Calculations on a pair made of a scandium-on-hafnium substitution and a zirconium-on-hafnium substitution in hafnium dioxide in Pca2_1 (0 charge state, S = 1/2, symmetry close to C1) with PBEsol on HSE06 geometries (remark: the electron may be partly the host's own) yield a total hafnium spin population of -0.03 electrons, a total oxygen spin population of 1.04 electrons, a total scandium spin population of -0.01 electrons and a total zirconium spin population of 0.00 electrons.